DFT results

Q: What does LDA give for a bilayer of H-WSeTe (Se-W-Te from the bottom) sliding from AbA BaB to AbA CbC stacking (stacking order: bottom → top, anions: uppercase) (remark: not checked against measurements; the LDA lacks long-range dispersion)?
A: The areal interlayer binding energy with AbA BaB stacking order is 15.00 meV/Å^2.